Calculations on GeC (germanium carbide) (space group R-3m, no. 166) (under biaxial strain of +3% in the (10-10) plane, other dimensions fixed) with OFR2 yield a strain energy per atom of 25.75 meV atom⁻¹ and a mean biaxial stress (tension positive) of 11.00 GPa.
Calculations on AlGa3C2O2 (space group Fmm2, no. 42) with HSE06 yield a maximum phonon frequency at Γ (simulation cell) of 789.6 cm-1 and a mixing energy relative to Al2CO and Ga2CO in the P-4m2 structure of -10.47 meV atom⁻¹.
With vdW-DF3-opt1, we obtain for Rb2LaAgI6 (space group P-3m1, no. 164) a calculated direct band gap of 2.257 eV.
With r2SCAN+rVV10, we obtain for NiTeSe4 (space group P-1, no. 2) (at the lattice parameters of PtTeSe4) a density of electronic states g(E) within roughly 0.2 eV on either side of the Fermi level of 0.502 states/eV per atom.
With HSE06, we obtain for Ca5MgSSe5 (space group Cm) a unit cell dimension a of 7.148 Å, a b of 12.36 Å, a unit-cell parameter c of 7.144 Å, a calculated density of 3.641 g cm⁻³, a mean nearest-neighbour distance of 2.839 Å and a β (conventional cell) of 109.7 deg.
Calculations on Hf4Al2CF (space group P-3m1, no. 164) with PET-MAD-S 1.6 (machine-learned potential) yield a single-crystal elastic constant C44 of 72.75 GPa, a VRH Poisson's ratio of 0.253, a longitudinal wave speed cL in a polycrystal of 4.525 km s⁻¹, a polycrystalline transverse sound velocity of 2.601 km s⁻¹ and an elastic-constant Debye temperature TD of 337.2 K.
With PBEsol+D3(BJ), we obtain for RbNa2CuS2 (space group I4/mmm, no. 139) an atomic volume of 25.3 Å³/atom.
Calculations on SrMn2Sb2 (space group P-3m1, no. 164) with HSE12s (remark: not the ground state; doubtful: it relaxed to a cell whose proportions differ from the given one's by over 8%) yield a calculated band gap of 0.25 eV.